Calculated properties

crystal  case  method  remark  result
one CO2 molecule on a free-standing h-BN monolayer with a pore of four hexagons fused like pyrene (16 atoms removed), each of the 10 pore-edge atoms saturated by one H  the relaxed defect's two sides differ, and one is called the upper  r2SCAN+rVV10  r2SCAN+rVV10 missed its lab check on the few such cases measured  physisorption adsorption energy at the upper-surface minimum, negative if favorable -0.235 eV; transition-state energy above the upper-side physisorption well for passing through the sheet 0.067 eV
atomic C at the stepped Rh(211) surface  1.4 C atoms/nm², most stable site  r2SCAN+rVV10 on rescaled rev-vdW-DF2 geometries  the same calculation in rev-vdW-DF2 missed its lab check on pure metals; the slab may have a lower magnetic state  adsorption energy E_ads of C referenced to CH4(g) − 2 H2(g) (negative when exothermic) 1.01 eV